At the rev-vdW-DF2 level, tungsten replacing one host atom in the outermost plane of the rhodium (111) surface (remark: this method missed its lab check on pure metals) shows a substitution energy (W taken from solid W, Rh returned to solid Rh) of -0.63 eV and a segregation energy (from the like site 4.3 Å deep, negative if this site is favored) of 0.48 eV. At the rev-vdW-DF2 level, H in place of one Si atom 0.6 Å below the Si-terminated C54-TiSi2(111) surface (axes a < b < c, H sits at the side of the vacancy, whose formation is included) (remark: this method missed its lab check on pure metals; the clean surface is partly reconstructed) shows a substitution energy (H taken from gaseous ½ H2, Si returned to solid Si) of 0.87 eV and a segregation energy (from the like site 4.4 Å deep, negative if this site is favored) of -1.01 eV. According to BEEF-vdW on rescaled rev-vdW-DF2 geometries, W_Si defect 4.5 Å beneath the Mo/Si-terminated tetragonal MoSi2(110) surface (remark: the same calculation in rev-vdW-DF2 missed its lab check on pure metals) has a substitution energy (W taken from solid W, Si returned to solid Si) of 3.27 eV. According to RPBE on rescaled rev-vdW-DF2 geometries, As in place of one Ru atom 0.7 Å below the Ru(10-10) surface (As relaxes off the site) (remark: the same calculation in rev-vdW-DF2 missed its lab check on pure metals) has a substitution energy (As taken from gaseous AsH3 minus 3/2 H2, Ru returned to solid Ru) of -1.61 eV and a segregation energy (from the like site 4.6 Å deep, negative if this site is favored) of -2.14 eV. According to r2SCAN+rVV10 on rescaled rev-vdW-DF2 geometries, a single tin atom substituted into the molybdenum lattice 1.4 Å beneath the (100) face (remark: the same calculation in rev-vdW-DF2 missed its lab check on pure metals) has a substitution energy (Sn taken from solid α-Sn, Mo returned to solid Mo) of 0.43 eV and a segregation energy (from the like site 4.6 Å deep, negative if this site is favored) of -0.53 eV. According to rev-vdW-DF2, one C atom filling a single Ni vacancy 1.7 Å beneath the Ni/Si-terminated (111) facet of NiSi (axis convention b < a < c, C relaxes away from the substitutional site) (remark: this method missed its lab check on pure metals) has a substitution energy (C taken from gaseous CH4 minus 2 H2, Ni returned to ferromagnetic solid Ni) of 3.57 eV and a segregation energy (from the like site 4.0 Å deep, negative if this site is favored) of -0.38 eV. According to rev-vdW-DF2, substitutional Sb (Si site, 2.6 Å deep) in Si-terminated RhSi(011) (MnP prototype) (indices refer to a cell with b < a < c) (remark: this method missed its lab check on pure metals) has a substitution energy (Sb taken from gaseous SbH3 minus 3/2 H2, Si returned to solid Si) of -0.16 eV and a segregation energy (from the like site 4.2 Å deep, negative if this site is favored) of -0.05 eV. At the rev-vdW-DF2 level, stepped Ir(211) with one top-plane Ir atom replaced by Sn (remark: this method missed its lab check on pure metals) shows a substitution energy (Sn taken from solid α-Sn, Ir returned to solid Ir) of -2.38 eV and a segregation energy (from the like site 4.6 Å deep, negative if this site is favored) of -3.21 eV. At the rev-vdW-DF2 level, the Al3Sc(111) surface (Al/Sc-terminated) containing one Sc_Al defect at a depth of 4.9 Å (remark: this method missed its lab check on pure metals) shows a substitution energy (Sc taken from solid Sc, Al returned to solid Al) of 0.75 eV.